Computed values

crystal	symmetry	system	method	remark	principal ²⁷Al hyperfine value (smallest in size) [MHz]	principal ²⁷Al hyperfine value (middle in size) [MHz]	principal ²⁷Al hyperfine value (largest in size) [MHz]
wurtzite aluminum nitride	P6₃mc	Ir at the Al position, charge -1, spin 3/2, about C3v symmetry, nucleus: Al with 4 N at 1.88 to 1.90 Å, 5.3 Å from the atom with the most spin, mean of 6 alike	DFT-HSE06	the isotropic part lacks core polarization	0.90	0.94	1.41